Rb$_2$SeBr$_4$ in I4/mmm, under biaxial strain of +2% in the (110) plane
functional: HSE
calculated smallest direct gap: 2.975 eV

SrPdAg$_4$ in P-6m2
functional: r²SCAN
lattice constant a: 5.619 Å
lattice constant c: 4.569 Å
density: 8.315 g/cm³
mean distance to the nearest neighbour: 2.871 Å
shortest distance from Sr to its first shell of neighbours: 3.244 Å
longest distance from Sr to its first shell of neighbours: 3.621 Å

Sr2Sb2O2S3 in C2/m, -2.4% biaxial strain in the (001) plane
functional: GGA-PBEsol
energy relative to the unstrained cell: 9.136 meV/atom
mean in-plane stress, positive in tension: -2.976 GPa

Al2PSb in R3m
functional: r²SCAN+rVV10
volume: 24.6 Å³ per atom